DFT results

| Formula | System | Theory | Remark | Result |
|---|---|---|---|---|
| amorphous mixed oxide of indium, gallium and zinc in the atomic proportions 2:1:3 | O atom (bonded to 1 In and 2 Zn; 2.78 Å from the defect) at an O vacancy (charge +2; the missing O was bonded to 2 Ga and 2 Zn; nearest metals Ga at 2.1 Å, Zn at 2.2 Å, Zn at 2.4 Å, Ga at 2.4 Å and Zn at 3.2 Å) | r2SCAN | such values missed their lab check; a learned potential made the glass | oxygen-17 quadrupolar coupling C_Q 4.90 MHz; EFG asymmetry parameter η 0.32 |
| amorphous In-Zn oxide (In:Zn = 1:5) | O atom (bonded to 2 In and 2 Zn at 1.90 to 2.18 Å), defect-free, quenched sample 5 | HSE06 on r²SCAN geometries | such values missed their lab check; a learned potential made the glass | oxygen-17 quadrupolar coupling C_Q -2.62 MHz |